| compound | symmetry | case | theory | remark | result |
|---|---|---|---|---|---|
| Ta2AlC | #194 | Ti diffusing interstitially | RPBE on r2SCAN geometries | not checked against measurements; a lower, disordered structure isn't counted; a lower resting form isn't counted | migration barrier (within the (001) plane) 0.99 eV; solution energy at the highest saddle (against bulk Ti) 3.38 eV |
| Mo3Si | Pm-3n | Bi migration by the vacancy mechanism, on Mo's site, paired with a vacancy of Mo | DFT (r2SCAN) | not checked against measurements; an upper bound; activation energies built on it missed their lab check | migration barrier (along [010]) 3.75 eV; upper bound on the migration barrier (in all three dimensions) 3.76 eV; top of the highest hop in which the guest moves (above the lowest guest-vacancy pair) 2.13 eV |
| V2N | P-31m | In migration by the interstitial mechanism | DFT (r2SCAN) | not checked against measurements | migration barrier (within the (001) plane) 2.38 eV; upper bound on the migration barrier (in all three dimensions) 3.26 eV; solution energy at the highest saddle (against bulk In) 9.94 eV |
| Ru2Al3 | #139 | vacancy-mediated migration of In, occupying the Ru lattice site, associated with a missing Ru atom | optB86b-vdW on r2SCAN geometries | not checked against measurements; an upper bound; activation energies built on it missed their lab check | migration barrier (within the (001) plane) 3.23 eV; upper bound on the migration barrier (in all three dimensions) 6.17 eV; top of the highest hop in which the guest moves (above the lowest guest-vacancy pair) 2.18 eV |